Calculations on trigonal Rh<sub>3</sub>Ag<sub>2</sub>Sb (P-3m1, #164) (under biaxial strain of -1.2% in the (0001) plane) with r²SCAN yield a softest optical mode frequency at q = 0 (negative if unstable) of 82.38 1/cm. Calculations on ilmenite-type zinc metagermanate with HSE03 yield an average volume per atom of 10 A^3/atom. Calculations on SnSi4Ge5 (Imm2) with GFN1-xTB (tight binding) (remark: doubtful: the gap is so narrow that the bands may be inverted) yield an electron effective mass of 0.32 mₑ. With rMS-RPBEl, we obtain for Ga2AsSb (P4/nmm) an E<sub>f</sub> of 0.0 eV per atom. With PET-OMat-S (machine-learned potential), we obtain for Heusler TiPd<sub>2</sub>In a softest optical mode frequency at q = 0 (negative if unstable) of 78.08 1/cm. With PBEsol, we obtain for Zr6In3CAs2 (Cm) an average volume per atom of 21 A^3/atom. Calculations on tetragonal NiPt<sub>5</sub>Rh<sub>2</sub> (I4/mmm, #139) with MACE-MPA-0 (machine-learned potential) yield a bulk modulus B<sub>0</sub> of 248 GPa. With PBEsol, we obtain for CsZn4Bi3 (P4/mmm) (remark: without LO-TO splitting) a highest-frequency Γ mode without LO–TO splitting of 162 1/cm. Calculations on rhombohedral Y<sub>2</sub>Rh<sub>3</sub>Al (R-3m, #166) with PBEsol yield a softest optical mode frequency at q = 0 (negative if unstable) of 74.59 1/cm, a phonon-induced electrical resistivity parallel to the basal plane at 300 K of 28.99 μΩ·cm, a phonon resistivity ρ<sub>ph</sub> parallel to c at T = 300 K of 11.68 μΩ·cm, an electron-phonon mass enhancement parameter λ of 0.283 and an electron mean free path at 300 K of 8.384 nm. With GAM, we obtain for tetragonal K<sub>2</sub>CsOBr (P4/mmm, #123) an E<sub>f</sub> of -1.2 eV per atom. Calculations on BaPt3Ag2 (P6/mmm) (on the lattice of BaPt3Cu2) with r²SCAN yield a softest optical mode frequency at q = 0 (negative if unstable) of 53.11 1/cm. With DD-PBE0, we obtain for monoclinic tin niobate (C2/c, #15) (under biaxial strain of -1.5% in the (001) plane) a calculated direct band gap of 2.726 eV. Calculations on trigonal CaZnSbH (P3m1, #156) with DSH yield a calculated VBM–CBM gap of 1.7 eV. Calculations on tetragonal Na<sub>2</sub>MgSnSe<sub>4</sub> (I-4, #82) with r²SCAN yield an ε(0) of 7. With MACE-MPA-0 (machine-learned potential), we obtain for orthorhombic Nb<sub>3</sub>CON (Imm2, #44) (remark: doubtful: it relaxed to a cell whose proportions differ from the given one's by over 8%) a VRH shear modulus G of 75.74 GPa, a Hill Young's modulus E<sub>H</sub> of 205.6 GPa, a largest normal-mode wavenumber at the simulation cell's Brillouin-zone center of 554.4 1/cm, an enthalpy of mixing ΔH<sub>mix</sub> from the Amm2 end members Nb<sub>3</sub>CN<sub>2</sub> and Nb<sub>3</sub>CO<sub>2</sub> of 55.28 meV per atom, a ν<sub>VRH</sub> of 0.357 and a polycrystalline longitudinal sound velocity of 6.710 km/s. With PBEsol, we obtain for reidite (ZrSiO4) (I41/a) (+0.8% biaxial strain in the (001) plane) a softest optical mode frequency at q = 0 (negative if unstable) of 195.8 1/cm.